Calculations on a neutral Al vacancy in Hf2PtAl2 (space group P4/mbm) (40-atom cell) with DFT (r2SCAN) yield an average outward displacement of the defect's nearest neighbors of -0.113 Å and a maximum host-atom displacement Δr_max of 0.378 Å.